Computed values

Formula	Space group	System	Method	Remark	net magnetization [μB/atom]
CsCl-type ZrCo	-	-	PBEsol	not the ground state	0.22
La3UAs4 (lanthanum uranium arsenide)	No. 221	-	HISS	doubtful: the cells may be in different spin or electronic states, so their differences needn't come from the stated change	0.37
LiErNiSn	F-43m	-	MS0	-	0.75
YCrO4	I41/amd	(110) surface, 10.0 Å film	BLYP	-	0.17